DFT-r2SCAN run on SrPtZn2 (space group R3m) finished: ρλ along the worst axis = 27.0 ×10⁻¹⁶ Ω m²
DFT-r2SCAN run on monoclinic RhRu2Ni2 (space group C2/m, No. 12) finished: ρλ along the worst axis = 11.1 ×10⁻¹⁶ Ω m²
DFT-r2SCAN run on tetragonal Ga5Ru4Ni (space group P4/mmm, No. 123) finished: ρλ along the worst axis = 18.2 ×10⁻¹⁶ Ω m²
DFT-r2SCAN run on TaIr2Zn (space group Pmmm) finished: ρλ along the worst axis = 38.9 ×10⁻¹⁶ Ω m²
DFT-r2SCAN run on tetragonal Ag6BaSb2 (space group P4/mmm, No. 123) finished: ρλ along the worst axis = 24.2 ×10⁻¹⁶ Ω m²
DFT-r2SCAN run on NiPtP (space group P21/m) finished: ρλ along the worst axis = 13.6 ×10⁻¹⁶ Ω m²
DFT-r2SCAN run on Ba8Sr2Zn (space group Immm) finished: ρλ along the worst axis = 146 ×10⁻¹⁶ Ω m², degree of spin polarization of the current = -30 %
DFT-r2SCAN run on monoclinic Co2NiSe4 finished: ρλ along the worst axis = 72.2 ×10⁻¹⁶ Ω m²
DFT-r2SCAN run on monoclinic AlNi2Sc2 (space group C2/c, No. 15) finished: ρλ along the worst axis = 24.7 ×10⁻¹⁶ Ω m²
DFT-r2SCAN run on tetragonal CoNi2Si (space group P4/mmm, No. 123) finished: ρλ along the worst axis = 221 ×10⁻¹⁶ Ω m²
DFT-r2SCAN run on orthorhombic Ga5ZnZr6 (space group Immm, No. 71) finished: ρλ along the worst axis = 17.4 ×10⁻¹⁶ Ω m²
DFT-r2SCAN run on orthorhombic Mn3As (space group Cmcm, No. 63) finished: ρλ along the worst axis = 320 ×10⁻¹⁶ Ω m²
DFT-r2SCAN run on monoclinic Al3La2Si2 (space group C2/m, No. 12) finished: ρλ along the worst axis = 24.3 ×10⁻¹⁶ Ω m²
DFT-r2SCAN run on hexagonal Hf5Y (space group P-62m, No. 189) finished: ρλ along the worst axis = 22.3 ×10⁻¹⁶ Ω m²
DFT-r2SCAN run on monoclinic VTa2TiC4 (space group P2/m, No. 10) finished: ρλ along the worst axis = 21.6 ×10⁻¹⁶ Ω m²
DFT-r2SCAN run on SrCuAg (space group I-4m2) finished: ρλ along the worst axis = 25.8 ×10⁻¹⁶ Ω m²
DFT-r2SCAN run on monoclinic GaPd6Sr2Si (space group C2/m, No. 12) finished: ρλ along the worst axis = 29.0 ×10⁻¹⁶ Ω m²
DFT-r2SCAN run on tetragonal Au5AgPd2Ca2 (space group P4/mbm, No. 127) finished: ρλ along the worst axis = 22.9 ×10⁻¹⁶ Ω m²
DFT-r2SCAN run on monoclinic GaZn3Ba3 (space group C2/m, No. 12) finished: ρλ along the worst axis = 62.0 ×10⁻¹⁶ Ω m²
DFT-r2SCAN run on EuMgSi (space group Pnma) finished: ρλ along the worst axis = 84.7 ×10⁻¹⁶ Ω m², degree of spin polarization of the current = 100 %
DFT-r2SCAN run on YZrTaN3 (space group P21/m) finished: ρλ along the worst axis = 41.7 ×10⁻¹⁶ Ω m²
r²SCAN+rVV10 run on SrPd2Bi2 (space group C2/m) finished: ρλ along the worst axis = 19.4 ×10⁻¹⁶ Ω m²
DFT-r2SCAN run on Ca2MnPt3Ge4 (space group P-4m2) finished: ρλ along the worst axis = 46.2 ×10⁻¹⁶ Ω m², degree of spin polarization of the current = 17 %
DFT-r2SCAN run on hexagonal Y2Si (space group P-62m, No. 189) finished: ρλ along the worst axis = 91.3 ×10⁻¹⁶ Ω m², degree of spin polarization of the current = 66 %
DFT-r2SCAN run on La2Rh2Sn (space group P4/mbm) finished: ρλ along the worst axis = 20.6 ×10⁻¹⁶ Ω m²
DFT-r2SCAN run on tetragonal YLa3 (space group I4/mmm, No. 139) finished: ρλ along the worst axis = 13.5 ×10⁻¹⁶ Ω m²
DFT-r2SCAN run on orthorhombic Hg3Au2Ca2 (space group Cmmm, No. 65) finished: ρλ along the worst axis = 20.6 ×10⁻¹⁶ Ω m²
DFT-r2SCAN run on Pd8AgAs2 (space group Cm) finished: ρλ along the worst axis = 23.1 ×10⁻¹⁶ Ω m²
DFT-r2SCAN run on CaPtSb (space group P-6m2) finished: ρλ along the worst axis = 16.5 ×10⁻¹⁶ Ω m²
DFT-r2SCAN run on monoclinic Ni6FeMo2 (space group C2/m, No. 12) finished: ρλ along the worst axis = 21.7 ×10⁻¹⁶ Ω m²
DFT-r2SCAN run on tetragonal Pt4PdV5 (space group P4/mmm, No. 123) finished: ρλ along the worst axis = 13.8 ×10⁻¹⁶ Ω m²
DFT-r2SCAN run on CaCo2BP (space group I4mm) finished: ρλ along the worst axis = 20.1 ×10⁻¹⁶ Ω m²